| compound | space group | method | result |
|---|---|---|---|
| Rb$_{2}$AuO$_{2}$ | I4/mmm, tetragonal | r²SCAN+rVV10 shifted to the HSE06 gap | refractive index in the long-wavelength limit 2.01; electronic contribution to the dielectric constant 4.05; index of refraction at 589 nm 2.07; long-wavelength refractive-index anisotropy 0.585; optical birefringence at 589 nm 1.428; E$_{onset}$ (direct absorption, α = 1/μm) 1.64 eV |
| Nd$_{2}$ThS$_{5}$ | Pnma, orthorhombic | r²SCAN shifted to the HSE06 gap | refractive index in the long-wavelength limit 2.66; electronic contribution to the dielectric constant 7.06; index of refraction at 589 nm 2.84; long-wavelength refractive-index anisotropy 0.039; optical birefringence at 589 nm 0.052; E$_{onset}$ (direct absorption, α = 1/μm) 2.71 eV |
| Sr2CaMoO6 | Pmmn | r²SCAN shifted to the HSE06 gap | refractive index in the long-wavelength limit 2.08; electronic contribution to the dielectric constant 4.33; index of refraction at 589 nm 2.16; long-wavelength refractive-index anisotropy 0.029; optical birefringence at 589 nm 0.037; Abbe no. 18 |
| PtGeS | Pca2$_{1}$, orthorhombic | r²SCAN shifted to the HSE06 gap | refractive index in the long-wavelength limit 3.84; electronic contribution to the dielectric constant 14.8; index of refraction at 589 nm 5.03; long-wavelength refractive-index anisotropy 0.027; optical birefringence at 589 nm 0.169; E$_{onset}$ (direct absorption, α = 1/μm) 1.96 eV |